Computed values

[hybrid DFT (HSE06)] Ti₄CoS₈ (No. 12): net magnetization = 0.1 μ_B/atom
[HSE12] MnPd₈ (No. 139), -0.5% biaxial strain in the (110) plane: net magnetization = 0.8 μ_B/atom